Calculated properties

r2SCAN+SOC predicts that Ba<sub>4</sub>CaSe<sub>5</sub> (space group #166) (remark: doubtful: it includes the strain energy of another functional's geometry) has a formation energy per atom of -2.35 eV per atom.
RPA@r2SCAN predicts that MgZrIrGa (space group #216) has a formation energy per atom of -0.62 eV per atom.
DFT (LDA) predicts that Al<sub>3</sub>GaN<sub>2</sub>AsP (space group #8) (remark: doubtful: it includes the strain energy of another functional's geometry) has a formation energy per atom of -0.67 eV per atom.
DFT-HSE06 predicts that ScW<sub>5</sub> (space group #65) has a formation energy per atom of 0.14 eV per atom.
DFT-r2SCAN gives CaScAu<sub>2</sub>Pb<sub>2</sub> (space group #164) a formation energy per atom of -0.57 eV per atom.
DFT-r2SCAN gives Ti<sub>3</sub>NbW<sub>2</sub>Al<sub>2</sub> (space group #107) a formation energy per atom of -0.28 eV per atom.
r2SCAN+D3(BJ)-ATM gives Sc<sub>2</sub>C (space group #141) a formation energy per atom of -0.60 eV per atom.
DFT-PBEsol predicts that MgZnS<sub>2</sub> (space group #160) has a formation energy per atom of -1.10 eV per atom.
MACE-MPA-0+D3(BJ) (machine-learned potential) predicts that Cd<sub>2</sub>Hg<sub>4</sub>SeS<sub>5</sub> (space group #8) has a formation energy per atom of -0.35 eV per atom.
AM05 gives ZrAgCu (space group #107) a formation energy per atom of -0.07 eV per atom.
PET-OMat-S (machine-learned potential) predicts that Ni<sub>2</sub>Co<sub>3</sub> (space group #139) has a formation energy per atom of 0.11 eV per atom.
DFT-r2SCAN gives Zn<sub>6</sub>S<sub>5</sub>Te (space group #156) a formation energy per atom of -0.88 eV per atom.
DFT-r2SCAN gives Ti2AuZn (space group I4/mmm) a formation energy per atom of -0.33 eV per atom.
AM05 gives PtNi<sub>2</sub>Al (space group #119) a formation energy per atom of -0.55 eV per atom.
PET-OMat-S (machine-learned potential) predicts that costibite CoSbS (space group Pmn21) has a formation energy per atom of -0.36 eV per atom.
DFT-HSE06 predicts that Rb<sub>3</sub>NaH<sub>4</sub>Po<sub>4</sub> (space group #44) has a formation energy per atom of -0.51 eV per atom.
DFT (LDA) gives Ti<sub>6</sub>Sn<sub>2</sub>O (space group #164) (remark: doubtful: it includes the strain energy of another functional's geometry) a formation energy per atom of -1.02 eV per atom.
DFT-r2SCAN predicts that Ba<sub>2</sub>MgAu (space group #156) has a formation energy per atom of -0.36 eV per atom.
DFT-r2SCAN predicts that HfVGa (space group Imma) has a formation energy per atom of -0.37 eV per atom.
PET-OMat-S (machine-learned potential) gives Hf<sub>4</sub>AsSnN<sub>2</sub> (space group #187) a formation energy per atom of -1.19 eV per atom.
DFT-HSE06 gives TiMoGe (space group #59) (remark: doubtful: it includes the strain energy of another functional's geometry) a formation energy per atom of -0.48 eV per atom.
DFT (LDA) gives Cu<sub>2</sub>InGaW<sub>4</sub>O<sub>16</sub> (space group #5) (remark: doubtful: it includes the strain energy of another functional's geometry) a formation energy per atom of -2.12 eV per atom.
rVV10 predicts that TiN2O6F2 (space group P-3) has a formation energy per atom of -0.89 eV per atom.
MACE-MPA-0 (machine-learned potential) gives Pd<sub>8</sub>Au<sub>2</sub>AlIn (space group #2) a formation energy per atom of -0.37 eV per atom.